Calculated properties

Q: What does TASK give for substitutional In on the Al site near the amorphous Al2O3/bixbyite In2O3(001) interface (interface 1, depth 5.7 Å into a-Al2O3, 6 oxygen neighbors) (remark: one site in one model; shallow levels aren't counted)?
A: The most stable charge state from the valence-band maximum to the conduction-band minimum of bixbyite In2O3 is 0.00 e.